{"formula": "HfCpNCl adsorbed on Hf/N-terminated HfN(100)", "xc": "rev-vdW-DF2", "remark": "this method missed its lab check", "formation energy relative to Hf(s), CH₄(g), HCl(g), NH₃(g) and H₂(g) [eV]": 1.04}
{"formula": "argutite (GeO₂)", "case": "Si_Ge–V_Ge complex, charge -2, spin 1, about C1 symmetry, nucleus: O with 2 Ge at 1.90 to 1.91 Å, with the most spin", "xc": "DD-PBE0 on HSE06 geometries", "¹⁷O isotropic hyperfine coupling constant [MHz]": -28.2, "electron–nuclear dipolar coupling constant T for ¹⁷O (A∥ = A_iso + 2T) [MHz]": -66.5, "spin-up minus spin-down electron count in the atom's Voronoi cell [electrons]": 0.882}
{"formula": "a-HfO₂, initially bare, with O swapped for 2 F at 7.5 nm⁻²", "case": "recoil ejection of HfF from the surface, 8.571 eV center-of-mass recoil of HfF along the outward normal, with its Hf atom 1.82 Å below the highest atom and 6 Hf-F bonds to the substrate, cell area 1.19 nm², T = 0 K, one trajectory", "xc": "r2SCAN molecular dynamics", "remark": "may be off, as the trajectory didn't conserve energy well; a learned potential made the glass", "ΔE_pot at 344.33 fs [eV]": 5.82, "ΔE_pot at 425.33 fs [eV]": 6.53}
{"formula": "zircon (ZrSiO₄)", "case": "Al_Si–V_O complex, charge +2, spin 1/2, about C1 symmetry, nucleus: Zr with 8 O at 2.13 to 2.32 Å, 4.73 Å from the atom with the most spin", "xc": "r2SCAN on HSE06 geometries", "remark": "the isotropic part lacks core polarization; in a test radical the isotropic part was over 25% off the all-electron value", "Zr-91 spin-dipolar hyperfine constant A_dip (A∥ = A_iso + 2A_dip) [MHz]": -0.45}
{"formula": "the gas-phase protolysis Cu(acac)2 + (CH3)3CNH2 → Cu((CH3)3CNH)(acac) + Hacac", "case": "Hacac: acetylacetone (enol), acac: acetylacetonate", "xc": "ωB97M-V//ωB97X-D3(BJ)", "remark": "this method missed its lab check on transition metals' reaction enthalpies", "heat of reaction ΔH at 298 K [kJ mol⁻¹]": 96.0, "Gibbs free energy of reaction at 100 °C and 1 bar [kJ mol⁻¹]": 87.2, "Gibbs free energy of reaction at 200 °C and 1 bar [kJ mol⁻¹]": 85.2, "Gibbs free energy of reaction at 300 °C and 1 bar [kJ mol⁻¹]": 83.3, "Gibbs free energy of reaction at 400 °C and 1 bar [kJ mol⁻¹]": 81.5}
{"formula": "SiHCl₃* → SiHCl₂* + Cl* on Co-precovered, Si-terminated CoSi₂(111) (5.4 Co/nm²)", "case": "surface cell area 1.12 nm²", "xc": "rev-vdW-DF2", "remark": "not checked against measurements; it may split as it lands", "reaction energy E_rxn, non-interacting separate adsorbates [eV]": -1.59}
{"formula": "gaseous WHF5", "case": "name: pentafluorohydridotungsten", "xc": "G0W0@ωB97X-D3(BJ)//ωB97X-D3(BJ)", "remark": "not checked against measurements", "binding energy of the occupied level numbered 1 from the HOMO, degenerate sets counted once [eV]": 13.0, "binding energy of the occupied level numbered 2 from the HOMO, degenerate sets counted once [eV]": 14.9, "binding energy of the occupied level numbered 3 from the HOMO, degenerate sets counted once [eV]": 15.4, "binding energy of the occupied level numbered 4 from the HOMO, degenerate sets counted once [eV]": 15.9, "binding energy of the occupied level numbered 5 from the HOMO, degenerate sets counted once [eV]": 16.6, "binding energy of the occupied level numbered 6 from the HOMO, degenerate sets counted once [eV]": 17.6}
{"formula": "cyclo[CH(Si)CHCHCHCH] adsorbed on Ni/Si-terminated NiSi(010) (axes b < a < c)", "xc": "rev-vdW-DF2", "net atoms-in-molecules (AIM) charge of the adsorbate [e]": -1.09, "change in work function due to adsorption of one adsorbate per 1.16 nm² [eV]": -0.67}
{"formula": "the aqueous cleavage of the Ti-O bond of Ti(OH)2F-OTi(OH)3 (a cluster model of TiO2) by HCl", "case": "3 further explicit waters, etchant at 1 mol/L, its parts already together, a second alternative to the lowest path found, a path on which the metal first binds the new group", "xc": "ωB97M-V/C-PCM//B3LYP-D4", "remark": "this method missed its lab check; the metal has fewer neighbors than in many solids, so may react far more easily than its film; the metal may hold too few waters; ωB97M-V's barriers on metals are below measured ones; forms with a further bridge, which can be much lower, were left out", "Gibbs energy of activation at 25 °C taken as the largest increase from the reactants or any preceding minimum [kJ mol⁻¹]": 60.9}
{"formula": "Si(111):H", "case": "reaction GeH3SiH3(g) + H* → SiH3* + GeH4(g) (exchange with a surface group; the molecule's Si atom gives one of its own H atoms to the leaving group, and takes the surface's) at a surface Si atom, 1.15 nm² supercell", "xc": "HSE06-D3(BJ)//r2SCAN+rVV10 with a ωB97M-V cluster correction", "remark": "not checked against measurements", "E_ads before reaction (negative = bound) [eV]": -0.30, "reaction energy after byproduct desorption, relative to the separated reactants [eV]": -0.22, "reaction energy from isolated reactants to adsorbed products (before desorption) [eV]": -0.45, "ΔE for desorption of the volatile product [eV]": 0.23}
{"formula": "gas-phase reaction ZrCl3(OiPr) → ZrHCl3 + Me2CO", "xc": "PBE0-D3(BJ)", "remark": "not checked against measurements; the saddle lies below the separated products; a structure keeps a stray imaginary mode", "molar entropy of activation for one step at 298 K and 1 bar [J/(mol K)]": 0}
{"formula": "pristine (100) facet of TiN", "case": "one impact of a neutral 25 eV H atom, along the surface normal, targeted 0.1 Å off the highest Ti atom, path 0.10 Å from Ti (0.2 Å deep) and 0.10 Å from N (2.2 Å deep), 0 K slab, depth zero at the host's highest atom, positive downward", "xc": "r2SCAN molecular dynamics", "remark": "the pseudopotentials make the closest collision's repulsion too high; one trajectory, not a mean; leaves out the loss to the electrons, which may be larger", "kinetic energy of the substrate at t = 0.1 fs [eV]": 0.00, "kinetic energy of the substrate at t = 1 fs [eV]": 0.00, "kinetic energy of the substrate at t = 1.9 fs [eV]": 0.01, "kinetic energy of the substrate at t = 2.8 fs [eV]": 0.01, "kinetic energy of the substrate at t = 3.5 fs [eV]": 0.40, "kinetic energy of the substrate at t = 4.5 fs [eV]": 1.57}
{"formula": "amorphous ternary oxide containing indium and gallium in a mole ratio of 1 to 1", "case": "Ga atom (bonded to 5 O at 1.85 to 2.28 Å), quenched sample no. 6, free of defects", "xc": "r2SCAN with semicore states", "remark": "such values missed their lab check; a learned potential made the glass", "⁷¹Ga quadrupole coupling constant (C_Q) [MHz]": 13.2}
{"formula": "reaction SiH₃CH₃* → CH₃* + SiH₃* on Ru/Si-terminated CsCl-type RuSi(110) precovered with 14.4 Si per nm²", "case": "surface cell area 0.97 nm²", "xc": "rev-vdW-DF2", "remark": "this method missed its lab check on clean surfaces' barriers; the surface itself rearranges; the layer rearranges into a higher form than its reference, and a lower one may exist", "reverse activation barrier from the separately adsorbed products [eV]": 2.45}
{"formula": "TiN(001)/m-HfO₂(010)/TiN(001) stack", "case": "Ti atom (bonded to 5 N at 2.06 to 2.12 Å; 2.2 Å from the defect's centre; 2.1 Å into the electrode from the electrode's outer plane) at an N vacancy (4.2 Å into the electrode from the electrode's outer plane) in a stack", "xc": "r2SCAN ΔSCF", "remark": "atoms' shifts narrowly missed their lab check; one small model of the interface; the stack has a lower, rebuilt form", "Ti 2p3/2 XPS peak position in binding energy (EF = 0, calibrated to one measured peak) [eV]": 454.71, "Ti 2p CLS vs. the average BE in the defect-free electrode interior [eV]": -0.38}
{"formula": "single Hf atom on unsupported 1H-phase MoTe₂ monolayer with one substitutional O at an upper-face Te site", "case": "at its adsorption site for approach from above", "xc": "r2SCAN+rVV10", "remark": "this method missed its lab check; the atom pulls one of the sheet's from its place", "height above the mid-plane of the sheet [Å]": 1.27}
{"formula": "Mo(110), with half a layer of O in threefold hollows (2×1)", "case": "N atom (bonded to 2 C and Si) of intact adsorbed SiH3(NMe2), coverage 0.89 per nm²", "xc": "PBEsol ΔSCF on r2SCAN+rVV10 geometries", "remark": "its lab check passed, but had no case like this; at best metastable, as a reacted form is lower", "N 1s core-level binding energy (CLBE, Fermi-level reference, aligned to one measured peak) [eV]": 398.76}
{"formula": "rutile TiO₂", "sg": "#136", "case": "Ag_Ti defect, charge 0, spin 1/2, about D2h symmetry, nucleus: O with 2 Ti at 1.89 to 1.90 Å and 1 Ag at 2.09 Å, 2.09 Å from the atom with the most spin, mean of 2 alike", "xc": "hybrid DFT (HSE06)", "remark": "this charge is never the stable one", "¹⁷O isotropic hyperfine coupling constant [MHz]": -91.7, "electron–nuclear dipolar coupling constant T for ¹⁷O (A∥ = A_iso + 2T) [MHz]": -26.6, "oxygen-17 quadrupole coupling constant (QCC) [MHz]": -4.94, "EFG asymmetry (Vxx − Vyy)/Vzz": 0.38, "spin-up minus spin-down electron count in the atom's Voronoi cell [electrons]": 0.171, "s-orbital spin population in the atom's PAW sphere [electrons]": 0.012}
{"formula": "ZrHfO₄", "sg": "#7", "case": "C_O–Ga_Hf complex, polar orthorhombic phase, Hf and Zr in alternate (001) planes, charge 0, spin 1/2, on the O site with 2 Hf and 1 Zr at a mean 2.11 Å, about C1 symmetry, nucleus: O with 1 Ga at 1.95 Å and 2 Zr at 2.02 to 2.10 Å, 2.96 Å from the atom with the most spin", "xc": "hybrid DFT (HSE06)", "remark": "this charge is never the stable one", "smallest-magnitude principal value of the ¹⁷O hyperfine tensor [MHz]": -5.20, "intermediate-magnitude principal value of the ¹⁷O hyperfine tensor [MHz]": -5.36, "¹⁷O principal hyperfine coupling constant (largest in magnitude) [MHz]": -13.2, "core spin-polarisation contribution to A_iso(¹⁷O) [MHz]": 1.86}
{"formula": "aqueous cleavage of the Ga-O bond of Ga(OH)2(H2O)-OZn(OH)(H2O)2 (a cluster model of an oxide of In, Ga, Zn or Sn, such as IGZO or ITO) by water", "case": "neat H₂O, hydrolytic route, 3 added explicit H₂O", "xc": "LC-ωPBE-D3(BJ)/SMD//B3LYP-D4", "remark": "this method missed its lab check; the metal has fewer neighbors than in many solids, so may react far more easily than its film; the metal may hold too few waters; ωB97M-V's barriers on metals are below measured ones; forms with a further bridge, which can be much lower, were left out", "Gibbs energy of activation at 25 °C taken as the largest increase from the reactants or any preceding minimum [kJ mol⁻¹]": 39.2, "lg(k/s⁻¹) per bond from Eyring theory in pure H2O at 25 °C": 5.9}
{"formula": "α-quartz SiO₂", "sg": "#154", "case": "B_Si–S_O complex, charge +2, spin 1/2, about C1 symmetry, nucleus: S with 1 O at 1.58 Å and 1 Si at 2.36 Å, part of the defect and with the most spin", "xc": "PBEsol on HSE06 geometries", "remark": "the isotropic part lacks core polarization", "³³S hfcc a_iso [MHz]": 20.7, "³³S anisotropic hf interaction constant b (A_parallel = a_iso + 2b) [MHz]": 73.2}
{"formula": "amorphous In-Ga-Zn-O (In:Ga:Zn = 1:2:1)", "case": "H atom (of a hydroxyl; nearest O at 1.002 and 1.64 Å; its O has Ga at 1.84 Å (which has 4 O), In at 2.11 Å (6 O)) at an O vacancy holding two H (charge +2; as one H on metal and a hydroxyl; the missing O was bonded to 1 In, 1 Ga and 1 Zn; nearest metals Zn at 1.9 Å, Ga at 2.1 Å, In at 2.9 Å, Ga at 3.3 Å and Ga at 3.3 Å)", "xc": "HSE06 on r2SCAN geometries", "remark": "such values missed their lab check, which had only other elements; a learned potential made the glass", "²H quadrupole coupling constant C_Q [MHz]": 0.185, "electric-field-gradient (EFG) asymmetry η": 0.13}
{"formula": "cristobalite-like GeSe₂", "sg": "#122", "case": "Ni_Ge defect", "xc": "hybrid DFT (HSE06)", "remark": "this method missed its lab check on levels", "ZPL energy for electron capture by the -1 charge state [eV]": 1.25, "reorganisation energy λ for electron capture by a centre of charge -1 [eV]": 0.33, "mean energy of the phonons coupled to electron capture by a center of charge -1 [meV]": 23, "lower limit of the Huang-Rhys parameter for electron capture at q = -1": 14.1, "classical NMP barrier (e⁻ capture, initial charge state -1) [eV]": 0.65, "PL peak position for radiative electron capture by the -1 charge state [eV]": 0.92}
{"formula": "amorphous In-Ga-Zn-O (In:Ga:Zn = 3:2:1)", "case": "O atom (bonded to 3 In; 2.92 Å from the defect) at an O vacancy holding one H (charge +1; as H on metal; the missing O was bonded to 4 In; nearest metals In at 2.0 Å, In at 2.2 Å, In at 2.2 Å, In at 2.3 Å and Ga at 3.3 Å)", "xc": "LAK on r2SCAN geometries", "remark": "such values missed their lab check; a learned potential made the glass; the sign means little, as η is near 1", "NQCC C_Q for ¹⁷O [MHz]": 4.90}
{"formula": "the reaction Cu(P(CH3)3)(acac)* → Cu(CH3C(O)CHC(CH2)O)(P(CH3)3)* + H* on Al-terminated θ-CuAl2(001) precovered with 16.4 H per nm²", "case": "1.83 nm² cell, acac: acetylacetonate", "xc": "rev-vdW-DF2", "remark": "this method missed its lab check on clean surfaces' barriers; the surface itself rearranges; the layer rearranges into a higher form than its reference, and a lower one may exist; may include a further rebuilding of the surface; a lower path, on which other bonds change too, may exist", "transition-state energy relative to the gas-phase reactant [eV]": -0.12}
{"formula": "amorphous ternary oxide containing gallium and zinc in a mole ratio of 1 to 2", "case": "O atom (bonded to 1 Ga and 2 Zn; 2.84 Å from the defect) at an O vacancy (charge +2; the missing O was bonded to 4 Zn; nearest metals Zn at 2.2 Å, Zn at 2.6 Å, Zn at 2.8 Å, Ga at 3.1 Å and Zn at 3.3 Å)", "xc": "DFT (r2SCAN)", "remark": "not checked against measurements; a learned potential made the glass; includes a lasting rearrangement of the glass; without the cell's charged background, about 0.2 eV higher per unit of positive charge; with the core hole its sign may differ", "O 1s binding energy shift without final-state effects, relative to the O average in the defect-free film [eV]": 0.02, "initial-state O 1s core-level shift (CLS) from the same atom's binding energy in the pristine structure [eV]": 0.34}
{"formula": "attack of OH⁻(aq) that breaks the Sc–O bond of Sc(OH)₂(H₂O)-OSi(OH)₃ (a cluster representing scandium silicate)", "case": "hydrolysis reaction, 3 additional explicit waters, etchant concentration 1 mol/L", "xc": "ωB97M-V/SMD//B3LYP-D4", "remark": "this method missed its lab check; includes the metal's uptake of water; the metal may hold too few waters; forms with a further bridge, which can be much lower, were left out", "electronic energy of the reactant complex relative to the isolated reactants [kJ mol⁻¹]": -151.9, "transition-state electronic energy for Sc–O bond cleavage relative to separated reactants [kJ mol⁻¹]": -119.7, "electronic energy of the exit-channel complex relative to the separated-reactant asymptote [kJ mol⁻¹]": -135.6}
{"formula": "bare (110) facet of InP", "case": "etch step SOCl2(g) → 2 Cl (each on 1 In) + SO (on 1 In and 1 P) (SOCl2 breaking its S-Cl bond), 1.47 nm² surface cell", "xc": "rev-vdW-DF2//r2SCAN+rVV10", "remark": "not checked against measurements; a lower path may exist", "barrier height measured from the adsorbed state [eV]": 0.00, "transition state energy with respect to the separated reactants [eV]": -0.52, "reverse activation energy [eV]": 1.63, "effective activation energy Ea,eff (largest uphill climb from any state to a later one) [eV]": 0.00}
{"formula": "clean β-Si₃N₄(10-10) slab", "case": "C atom (in C2H5Zn; bonded to 2 H, C and Zn) of reacted ZnEt2 (split into C2H5Zn (on N) and C2H5 (on Si)), adsorbate coverage of 0.76 per nm²", "xc": "PBEsol ΔSCF on r2SCAN+rVV10 geometries", "remark": "its lab check passed, but had no case like this; other products may be lower", "BE(C 1s) relative to E_vac of the surface prior to adsorption (single-line experimental calibration) [eV]": 289.16}
{"formula": "elementary step Si₃H₈* → SiH₃SiH₂* + SiH₃* on the Co/Si termination of CoSi(100) in the presence of 13.7 preadsorbed Si atoms/nm²", "case": "surface cell area 1.17 nm²", "xc": "harmonic transition-state theory on RPBE//rev-vdW-DF2", "log10 of the backward rate constant in site⁻¹ s⁻¹ at 300 °C and unit coverages": -11.9, "log10 of the probability of reaction per surface impingement from the gas at 300 °C": -18.0}
{"formula": "HBr adsorbed on the clean InAs(110) surface", "case": "molecularly adsorbed at 0.64 per nm²", "xc": "r2SCAN+rVV10", "remark": "this method missed its lab check; at best metastable, as a reacted form is lower in r2SCAN+rVV10", "ΔE_ads (negative means binding) [eV]": -0.39}
{"formula": "reaction Ru(Me-amd)2(CO)2(g) + Al(C2H5)3(g) → RuAl(s) + 5 C2H4(g) + 4 HCN(g) + 2 CO(g) + 9/2 H2(g)", "case": "Me-amd: N,N'-dimethylacetamidinate", "xc": "RPBE//rev-vdW-DF2", "remark": "this method missed its lab check, putting depositions too far uphill", "ΔE_elec of reaction [eV]": 8.90, "reaction free energy at 200 °C with each gas at 1 bar [eV]": -1.75, "reaction free energy at 300 °C with each gas at 1 bar [eV]": -3.63, "reaction free energy at 400 °C with each gas at 1 bar [eV]": -5.49}